Simulation summary

We ran B2GP-PLYP-D3(BJ)//ωB97X-D3(BJ) on the gas-phase ion-pair formation e⁻ + HtBu-amd → tBu-amd⁺ (rearranged) + H⁻ + e⁻ (parent molecule: N,N'-di-tert-butylacetamidine) (remark: not checked against measurements) and found that its thermochemical threshold at 0 K is 8.72 eV.